Calculated properties

Q: What does PET-OMAD-S (machine-learned potential) give for AsBa$_2$BiLi$_2$ (space group Amm2, orthorhombic)?
A: The heat of formation is -0.91 eV per atom.

Q: What does RPA@r2SCAN give for KO$_3$Os (space group Pm$\bar{3}$m, cubic)?
A: The heat of formation is -1.31 eV per atom.